{"compound": "NiZn4", "space_group": "I4/m", "system": "(121) surface", "method": "r²SCAN", "adsorption energy of OH by r2SCAN [eV]": -0.27, "adsorption energy of Cl by r2SCAN [eV]": -0.97, "adsorption energy of Cl less that of OH by r2SCAN [eV]": -0.698}